Calculated properties

According to PBEsol+DMFT, Mn-site Ge in tetragonal CuMn₂S₄ [I4₁/amd] (1-in-8 replacement) has a largest screened d-shell local moment in the paramagnetic phase of 3.407 Bohr magnetons and a largest instantaneous d-shell magnetic moment of 3.617 Bohr magnetons.
At the PBEsol+DMFT level, neutral interstitial O in trigonal TlGeVCl₆ [P312] (27-atom supercell) shows a largest screened d-shell local moment in the paramagnetic phase of 2.326 Bohr magnetons and a largest instantaneous d-shell magnetic moment of 2.613 Bohr magnetons.
According to PBEsol+DMFT, tetragonal Ti₁₂Cu₃Ni [I4/mmm] has a largest screened d-shell local moment in the paramagnetic phase of 0.184 Bohr magnetons, a largest instantaneous d-shell magnetic moment of 1.683 Bohr magnetons and a quasiparticle mass renormalisation of 1.209.
At the PBEsol+DMFT level, cubic NbNi₂ [Fd-3m] shows a largest screened d-shell local moment in the paramagnetic phase of 0.302 Bohr magnetons and a largest instantaneous d-shell magnetic moment of 1.782 Bohr magnetons.
At the PBEsol+DMFT level, a sheet of NbCr2Se6 [C2/m] (2 layers) shows a largest screened d-shell local moment in the paramagnetic phase of 2.903 Bohr magnetons and a largest instantaneous d-shell magnetic moment of 3.201 Bohr magnetons.
At the PBEsol+DMFT level, an orthorhombic VCoAs(001) slab [Pnma] (6.8 Å thick film) shows a largest screened d-shell local moment in the paramagnetic phase of 1.366 Bohr magnetons, a largest instantaneous d-shell magnetic moment of 2.322 Bohr magnetons and a quasiparticle mass renormalisation of 2.101.
At the PBEsol+DMFT level, a neutral W-on-Co antisite in monoclinic strontium cobalt tungstate [P2₁/c] (40-atom supercell) shows a largest screened d-shell local moment in the paramagnetic phase of 2.820 Bohr magnetons and a largest instantaneous d-shell magnetic moment of 2.863 Bohr magnetons.
At the PBEsol+DMFT level, neutral interstitial Ar in tetragonal La₂Ir₄CoAs₃ [P-4m2] (30-atom supercell) shows a largest screened d-shell local moment in the paramagnetic phase of 0.810 Bohr magnetons and a largest instantaneous d-shell magnetic moment of 1.600 Bohr magnetons.
At the PBEsol+DMFT level, In substituting for Mn in ScMnF5 [C2/c] (1 in 4) shows a largest screened d-shell local moment in the paramagnetic phase of 4.919 Bohr magnetons and a largest instantaneous d-shell magnetic moment of 4.927 Bohr magnetons.
At the PBEsol+DMFT level, tetragonal MnCo₄Ge₆ [I-42m] shows a largest screened d-shell local moment in the paramagnetic phase of 3.884 Bohr magnetons and a largest instantaneous d-shell magnetic moment of 3.980 Bohr magnetons.
At the PBEsol+DMFT level, orthorhombic Ti₃Fe₅RuGe₃ [Imm2] shows a largest screened d-shell local moment in the paramagnetic phase of 0.110 Bohr magnetons and a largest instantaneous d-shell magnetic moment of 1.641 Bohr magnetons.
At the PBEsol+DMFT level, tetragonal CrAl₃ [I4/mmm] shows a largest screened d-shell local moment in the paramagnetic phase of 1.691 Bohr magnetons and a largest instantaneous d-shell magnetic moment of 2.504 Bohr magnetons.